Calculated properties

Formula; Symmetry; Case; Method; Remark; Result
(100) Zn₅Au₂Ir surface; #139; slab thickness = 6.0 Å; MACE-MPA-0 (machine-learned potential); doubtful: the cells may differ in a second way, such as a distortion that only some of them made, so their differences needn't come from the stated change; surface formation energy 1.0 J/m²
ordered Hf₀.₂₅Zr₀.₇₅O₂; #21; -; r²SCAN; -; "calculated max. energy gap near EF 4.578 eV; calculated energy gap between occupied and unoccupied states 4.578 eV"
ordered Mg₁.₅Zn₀.₅SiO₄; #164; substitutional gallium impurity at the silicon site, substitution level 1/6; PBEsol+D3; -; "calculated max. energy gap near EF 4.002 eV; calculated energy gap between occupied and unoccupied states 0.000 eV"
BaGa; P63/mmc; -; PBEsol; -; D(E) averaged from about 0.4 eV below to about 0.4 eV above EF 0.891 states/eV per atom
PdRb₂F₃Cl; #38; neutral native palladium interstitial, pure-element reservoirs, 28-atom supercell; r²SCAN; -; defect formation enthalpy ΔHf 1.8 eV
(101̄0) InCu surface; #191; slab thickness = 10.7 Å; r²SCAN; doubtful; D(E) averaged from about 0.2 eV below to about 0.2 eV above EF 0.413 states/eV per atom
Sn₂CuAg₅; #42; neutral silver vacancy (site 2 of 5), 32-atom simulation cell; HSE06; -; D(E) averaged from about 0.4 eV below to about 0.4 eV above EF 0.249 states/eV per atom
(110) NiIr₂ surface; #139; slab thickness = 9.5 Å; vdW-DF-cx; -; electron work function 5.3 eV
(101) Ga₆Sr surface; #125; slab thickness = 4.8 Å; HSE06; doubtful: the cells may differ in a second way, such as a distortion that only some of them made, so their differences needn't come from the stated change; electron work function 3.3 eV
MnCoTe2; P-4m2; sheet, 3 layers; PBEsol+DMFT; -; "maximum dynamically screened moment of a d shell in the paramagnetic state 3.124 μB; max. d-shell μ_inst 3.390 μB"
(110) AlPtCoIr surface; #99; slab thickness = 7.8 Å; r²SCAN; -; "D(E) averaged from about 0.2 eV below to about 0.2 eV above EF 0.597 states/eV per atom; spin polarization near EF -45.52 %; maximum local spin moment 2.204 μB"
(112̄0) SnGeSiO₆ surface; #149; slab thickness = 9.6 Å; r2SCAN-L; -; IP 7.7 eV
TiMo2NbTe4Se4; Pm; -; PET-OMat-S (machine-learned potential); doubtful: it includes the strain energy of another functional's geometry; formation energy per atom -0.6 eV/atom
MgCaSb; #139; -; PBEsol; -; "C33 98.19 GPa; C44 24.36 GPa; ν (Hill average) 0.228; aggregate compressional wave velocity VP 4.675 km s⁻¹; transverse elastic wave velocity in the polycrystal 2.775 km s⁻¹; Debye temperature from elastic constants 308.9 K"
Pb4Cd3SeTe6; P-1; neutral Te-on-Pb antisite (next to 1 Se and 5 Te), 28-atom cell, from the pure elements; vdW-DF3-opt1; doubtful: it includes the strain energy of another functional's geometry; defect formation enthalpy ΔHf 1.3 eV
Cu₅Pt₇; #25; neutral platinum vacancy (site 5 of 5), 36-atom simulation cell; LDA; -; D(E) averaged from about 0.4 eV below to about 0.4 eV above EF 0.782 states/eV per atom
Cd₂GeAs₄; #62; substitutional antimony impurity at the germanium site, substitution level 1/4; SevenNet-l3i5 (machine-learned potential); -; energy of substitution 0.5 eV
Nb5W4Al; P4/mmm; (101) surface, 6.4 Å film; PBEsol; -; surface formation energy 3.3 J/m²
sinoite (Si₂N₂O); -; substitutional antimony impurity at the oxygen site, Sb doping level: 8.33%; PBEsol; -; "cell spin magnetic moment 1 μB; maximum local spin moment 0.290 μB"
Ga₆PAs₅; #6; substitutional tin impurity at the arsenic site (site 3 of 5), substitution level 1/10; PBEsol; -; energy of substitution 1.5 eV
Sn₂PbK₂Se₄; #12; -; r2SCAN+rVV10; -; "calculated max. energy gap near EF 0.871 eV; calculated energy gap between occupied and unoccupied states 0.871 eV"
Nb2Si3C5; P3m1; B substituting for C (site 3 of 5), 1 in 20; rev-vdW-DF2; -; D(E) averaged from about 0.4 eV below to about 0.4 eV above EF 0.331 states/eV per atom
Cs2SnBrI3; Immm; (100) surface, 14.4 Å film; rMS-RPBEl; -; electron affinity 3.0 eV
InZn₃Pt₄Mg₄; #215; -; SevenNet-l3i5 (machine-learned potential); -; cell volume per atom 20 Å³ per atom
TiNb; P4/mmm; (110) surface, 9.7 Å film; r2SCAN+SOC; -; D(E) averaged from about 0.2 eV below to about 0.2 eV above EF 1.502 states/eV per atom
Mg2Sc2MnS6; C2/m; (110) surface, 15.7 Å film; r²SCAN; -; calculated band gap 1.3 eV
RuLa₂Ca; #12; -; r²SCAN; -; D(E) averaged from about 0.4 eV below to about 0.4 eV above EF 0.789 states/eV per atom
Tl₂AgNaF₆; #146; -; DD-PBE0; -; "calculated max. energy gap near EF 5.426 eV; calculated energy gap between occupied and unoccupied states 5.426 eV"
ordered GeSe₀.₅Te₀.₅; #160; -; SCAN; -; formation energy per atom -0.1 eV/atom
(112̄0) Bi₂BaO₆ surface; #162; slab thickness = 11.2 Å; LDA; doubtful: it includes the strain energy of another functional's geometry; surface formation energy 1.1 J/m²
In₈LuAs₉; #8; dopant pair: middle; SCAN+rVV10; doubtful: it includes the strain energy of another functional's geometry; pairwise interaction energy ΔE_int (positive = repulsive) -0.050 eV
AlCa₂O₄; #139; -; GAM; -; D(E) averaged from about 0.4 eV below to about 0.4 eV above EF 0.746 states/eV per atom